Calculated properties

Crystal & Space group & Case & Method & Result & lab value \\
\hline
Rb$_2$SnH$_6$ & Fm$\bar{3}$m & using the K$_2$SnH$_6$ cell parameters & r2SCAN meta-GGA & theoretical smallest direct gap 2.326 eV & - \\
CaCo$_2$GeP & I4mm & - & DFT (PBEsol) & resistivity times mean free path, ρλ (in the basal plane) 14.35 10⁻¹⁶ Ω m²; resistivity times mean free path, ρλ (along c) 12.84 10⁻¹⁶ Ω m²; Poisson's ratio (Hill average) 0.232; longitudinal speed of sound in a polycrystal 6.055 km/s; transverse speed of sound in a polycrystal 3.577 km/s; elastic Debye temperature 483.5 K & - \\
Hf$_2$SnGeO$_8$ & I$\bar{4}$m2 & - & r2SCAN+D3(BJ)-ATM & volume 12.3 Å³ per atom & - \\
AgZn$_2$I$_5$ & P1 & - & HSE06 hybrid DFT & theoretical band gap 3.46 eV & - \\
ilmenite LiNbO$_3$ & - & - & r2SCAN meta-GGA & mean electronic relative permittivity 4.153; long-wavelength refractive index (mean over directions) 2.038; birefringence (extraordinary less ordinary index) -0.388 & LiNbO3 (R3c): electronic permittivity = 4.5 (single crystal, at 1060 nm, square of refractive index at 1.06 um), size of the birefringence = 0.09 (single crystal, at 589 nm); LiNbO3 (trigonal, R3c): refractive index = 2.286 (at 633 nm) \\
BaRh2Si & R-3m & - & DFT-LDA & volume 20.1 Å³ per atom & - \\
TiIr2Ga & I4/mmm & - & MACE-MPA-0 (machine-learned potential) & shear modulus (Hill average) 94.79 GPa; Young's modulus (Hill average) 251.5 GPa; elastic constant C11 340.6 GPa; elastic constant C12 198.2 GPa; elastic constant C13 198.4 GPa; elastic constant C33 308.4 GPa & - \\
NbWMo$_2$Si$_8$ & P4/mmm & - & rev-vdW-DF2 & volume 13.9 Å³ per atom & - \\